DFT results

| Formula | Symmetry | experimental value | Theory | Result |
|---|---|---|---|---|
| BaRuSn3 | I4mm, no. 107 | - | r2SCAN | mean Bader effective charge QB of Ba 1.23 e; mean Bader effective charge QB of Ru -0.87 e; mean Bader effective charge QB of Sn -0.12 e |
| Mg2Pt3As | R-3m, no. 166 | - | r2SCAN | minimum platinum–arsenic bond distance d_min 2.50 Å; minimum magnesium–platinum bond distance d_min 2.88 Å |
| C5H15Cl2NPW | P-1, no. 2 | - | r2SCAN+rVV10 | 45 component of the elastic stiffness tensor in Voigt notation 0.2 GPa; 46 component of the elastic stiffness tensor in Voigt notation -2.4 GPa; 56 component of the elastic stiffness tensor in Voigt notation 0.2 GPa |
| Ba2SrIn2Sb4 | C2/m | - | r2SCAN+rVV10 | DOS at EF 0.095 per eV per atom |
| Ba10N5ClF4 | R-3m, no. 166 | - | r2SCAN | mean Bader effective charge QB of Ba 1.37 e; mean Bader effective charge QB of N -1.86 e; mean Bader effective charge QB of Cl -0.85 e; mean Bader effective charge QB of F -0.90 e |
| BaTiSi2O7 | C2, no. 5 | - | HSE06 | theoretical minimum direct energy gap 4.37 eV; theoretical electronic band gap Eg with SOC included 4.26 eV |
| Y8CoSn2 | C2/m, no. 12 | - | r2SCAN | DOS at EF 0.53 per eV per atom |
| C7H13N3O5 | P21, no. 4 | - | r2SCAN+rVV10 | hull distance 317 meV per atom; cohesive energy Ec 4.38 eV per atom; density 1.58 g cm⁻³ |
| NpTi2O6 | C2/m, no. 12 | - | r2SCAN+U | minimum titanium–oxygen bond distance d_min 1.86 Å; minimum neptunium–oxygen bond distance d_min 2.24 Å |
| BaIr3Ga2 | P6/mmm, no. 191 | - | r2SCAN | mean Bader effective charge QB of Ba 1.28 e; mean Bader effective charge QB of Ir -0.81 e; mean Bader effective charge QB of Ga 0.57 e |
| SRO | Cm, no. 8 | SrRuO3 (orthorhombic, Pnma): density 6.484 g/cm³ | r2SCAN | hull distance 51 meV per atom; cohesive energy Ec 5.32 eV per atom; density 6.16 g cm⁻³ |
| BaSn2F10 | C2/c, no. 15 | - | r2SCAN | average electron effective mass 0.69 m₀ |
| YNiCuIn | F-43m, no. 216 | - | r2SCAN | DOS at EF 0.64 per eV per atom |
| SrMnIrO6 | P312, no. 149 | - | r2SCAN+U | magnitude of the Mn quadrupole coupling constant 9.11 MHz; highest pure quadrupole resonance frequency of manganese 2.73 MHz; zz component of the O electric-field-gradient tensor in its principal axis system 5.53 ×10²¹ V/m²; O quadrupolar asymmetry parameter ηQ 0.93; magnitude of the O quadrupole coupling constant 3.42 MHz; highest pure quadrupole resonance frequency of oxygen 0.916 MHz |
| Mg3RhPt2 | P4/mmm, no. 123 | - | r2SCAN | reflectance at a wavelength of 450 nm 57 %; reflectance at a wavelength of 550 nm 66 %; reflectance at a wavelength of 633 nm 73 %; reflectance at a wavelength of 650 nm 74 % |
| Ti3Au2Zn4 | C2/m, no. 12 | - | r2SCAN | avg. Bader vol. (Ti) 11.4 Å^3; avg. Bader vol. (Au) 23.4 Å^3; avg. Bader vol. (Zn) 15.1 Å^3 |
| HfTcPtAl | F-43m, no. 216 | - | r2SCAN + SOC | r2SCAN Eg w/ SOC 0.06 eV |
| Tl3Bi2CrSe6 | C2/m, no. 12 | - | HSE06 | theoretical band gap 0.66 eV |
| titanium pyrophosphate | P21/c, no. 14 | - | r2SCAN | average electron effective mass 4.30 m₀ |
| Ni3Cu | Pmmm, no. 47 | - | r2SCAN | ε2^inter(3 eV) 9.8; ε2^inter(5 eV) 4.1 |
| RbCrTe2 | P-3m1, no. 164 | - | r2SCAN+rVV10 shifted to the HSE06 gap | theoretical optical absorption onset relative to Eg 0.71 eV; energy at which direct absorption first reaches 10 per micrometre 1.72 eV; direct optical absorption coefficient α at λ = 589 nm 33 per μm; η_max of an ideal 0.5 μm thick solar cell (direct transitions only) 14.0 % |
| K2NaScF6 | I4/m, no. 87 | - | r2SCAN | m* of holes parallel to the (001) plane 9.7 m₀; effective hole mass along the crystallographic c axis 4.8 m₀ |
| In2PoS2 | I41md, no. 109 | - | r2SCAN+rVV10 | average volume per atom 31.2 Å³ per atom |
| RbPuTeBr2 | Cmcm, no. 63 | - | r2SCAN+rVV10 | m(Pu) 4.80 μ_B; m(Te) -0.11 μ_B |
| BaLaCuS3 | Pnma | - | HSE06 | theoretical minimum direct energy gap 1.91 eV; theoretical electronic band gap Eg with SOC included 1.89 eV |
| La4FeZn3 | P4/mmm | - | r2SCAN | avg. Bader vol. (La) 25.5 Å^3; avg. Bader vol. (Fe) 26.1 Å^3; avg. Bader vol. (Zn) 26.9 Å^3 |
| NbCrB | Pnma, no. 62 | - | r2SCAN | magnetic moment per atom 0.00 μ_B/atom |
| BiIrTe | P21/c | - | r2SCAN+rVV10 | ε2^inter(3 eV) 21; ε2^inter(5 eV) 11 |
| BaAu2Zn5 | Immm | - | r2SCAN | density of states at the Fermi energy including spin-orbit interaction 0.40 per eV per atom |
| SrRh6SbAs3 | P-6m2, no. 187 | - | r2SCAN | resistivity–mean free path product along the worst axis 21.9 ×10⁻¹⁶ Ω m² |
| BaCuAgGe2 | I-4m2, no. 119 | - | r2SCAN | CIELAB lightness L* 71; CIELAB red-green coordinate a* 5; CIELAB b* (+ yellow, − blue) -2; CIELAB chroma 5 |
| indium monofluoride | Pnma, no. 62 | - | r2SCAN+rVV10 | ε2^inter(0.5 eV) 0.42; ε2^inter(0.75 eV) 0.01; ε2^inter(1 eV) 0.04; ε2^inter(1.25 eV) 1.7; ε2^inter(1.5 eV) 3.9; ε2^inter(2 eV) 5.1 |